Within DFT (r2SCAN), a (20-1)-oriented surface of Mn2NbS6 (C2/m, monoclinic) is found to have a work function of 5.51 eV. A (213)-oriented surface of β-SrSi2 (I41/amd, tetragonal) was studied in DFT (r2SCAN), where its work function equals 3.01 eV. Within DFT (r2SCAN), a (012)-oriented surface of Sc2NiGe (P21/m, monoclinic) (spin polarisation off) is found to have a work function of 3.91 eV. A (221)-oriented surface of Ho2Cu2Zn (P4/mbm, tetragonal) was studied in DFT (r2SCAN), where its work function equals 3.21 eV.